Task: estimate the PBEsol+DMFT result for PdAu₃Sn₆ [P3m1].
Answer: maximum long-time d-shell magnetic moment in the paramagnetic phase 0.015 μ_B, highest instantaneous on-site magnetic moment of the d electrons 0.702 μ_B and m*/m_band 1.002

Task: estimate the optB88-vdW result for CdGaAlSe₂TeS [P1] (keeping the MgGaAlSe₂TeS lattice).
Answer: computed Eg^dir 1.583 eV

Q: What does r²SCAN give for Zr2VNiGe2 [P-4m2] (remark: doubtful)?
A: The C44 is 76.49 GPa, the orbital moment of the most magnetic element is -0.018 μ_B, the Voigt-Reuss-Hill Poisson ratio ν_VRH is 0.273, the vL (polycrystal) is 5.857 km s⁻¹, the polycrystalline shear wave velocity is 3.274 km s⁻¹ and the Debye temperature derived from elastic moduli is 426.1 K.

Task: estimate the PBEsol+SOC result for NbVO4 [Pmc21].
Answer: total magnetic moment per atom 0.33 Bohr magnetons per atom